DFT (r2SCAN) predicts that Y3Sc2GaSe6 (Cm) has a bulk modulus of 67 GPa.
PET-OMat-S (machine-learned potential) predicts that Ir3Co4 (I4/mmm) has a bulk modulus of 214 GPa.
MACE-MPA-0 (machine-learned potential) predicts that Cu<sub>2</sub>La<sub>3</sub> (I4/mmm, no. 139) has a bulk modulus of 40 GPa.
DFT-PBEsol gives SrHBr2 (Pm) a bulk modulus of 23 GPa.
Stillinger-Weber (force field) predicts that Cd<sub>4</sub>SeTe<sub>2</sub>S (Pm, no. 6) has a bulk modulus of 48 GPa.
DFT (r2SCAN) predicts that Al<sub>3</sub>Fe<sub>6</sub>ZrHf<sub>2</sub> (Immm, no. 71) (remark: doubtful) has a bulk modulus of 113 GPa.
PET-OMAD-S (machine-learned potential) predicts that Au<sub>6</sub>SrBa<sub>3</sub> (Amm2, no. 38) has a bulk modulus of 39 GPa.
DFT-PBEsol gives PbSn<sub>2</sub>Cd<sub>3</sub>As<sub>3</sub>Sb<sub>3</sub> (Cm, no. 8) a bulk modulus of 44 GPa.
DFT-PBEsol predicts that ZnAu<sub>2</sub>MgBa (I-4m2, no. 119) has a bulk modulus of 59 GPa.
MACE-MPA-0 (machine-learned potential) gives Zn<sub>2</sub>BaSiGeO<sub>7</sub> (P2<sub>1</sub>/m, no. 11) a bulk modulus of 84 GPa.
PET-OMat-S (machine-learned potential) gives Sn<sub>3</sub>SiGe<sub>4</sub>C<sub>8</sub> (Fmm2, no. 42) a bulk modulus of 149 GPa.
SevenNet-l3i5 (machine-learned potential) predicts that OsRb<sub>2</sub>Cl<sub>4</sub>Br<sub>2</sub> (I4/mmm, no. 139) has a bulk modulus of 10 GPa.